* CoIr (space group R-3m), (11-20) facet, d_slab = 9.2 Å: PBE (remark: doubtful) E_vac − EF 4.4 eV
* NiRu2Si6 (space group Immm), (100) facet, d_slab = 7.7 Å: PBE E_vac − EF 4.9 eV
* NaCl-type strontium selenide, Vac_Se^0 defect, supercell of 32 atoms: PBE0 calculated maximum gap around the Fermi energy 2.241 eV, calculated energy gap between occupied and unoccupied states 1.389 eV [observed: undoped SrSe (NaCl type, Fm-3m): optical gap 3.73 eV (300 K, absorption edge)]
* NiPdGe2 (space group Pmn21), (100) facet, d_slab = 5.3 Å: PBE N(E) within ~0.2 eV of EF 0.436 states/eV per atom
* FeCo (space group Cmme), (001) facet, d_slab = 7.9 Å: r2SCAN N(E) within ~0.2 eV of EF 0.780 states/eV per atom, spin polarization around the Fermi energy -67.10 %, maximum local spin moment 2.873 μ_B
* AlOs2Ta (space group Fm-3m): PBE N(E) within ~0.4 eV of EF 0.068 states/eV per atom
* Mg2PtO4 (space group Imma), neutral Mg vacancy (4-fold site), 28-atom cell: vdW-DF (remark: doubtful: the moment doesn't fit the electron count, so bands are partly filled on this k-mesh) calculated maximum gap around the Fermi energy 0.885 eV, calculated energy gap between occupied and unoccupied states 0.000 eV
* Bi2MnTe4 (space group R-3m), Bi_Te^0 defect (next to 3 Bi), 28-atom supercell, elemental reference states: PET-OMat-S (machine-learned potential) (remark: doubtful: it includes the strain energy of another functional's geometry) energy of formation 0.4 eV
* ordered W0.6Mo0.4 (space group Fmmm): PET-OMat-S (machine-learned potential) average volume per atom 16 A^3/atom
* alumina (space group R3m), (11-20) facet, d_slab = 9.1 Å: HSE06@PBE E_vac − E_CBM 3.1 eV [observed: Al2O3 (phase not stated): electron affinity 1.35 eV]
* AlGaO3 (space group R32): vdW-DF-cx formation energy from the elements -2.6 eV per atom
* ScYLa2Be4O10 (space group P1): PBE (remark: doubtful) harmonic mean of the directional hole effective masses 1.415 m0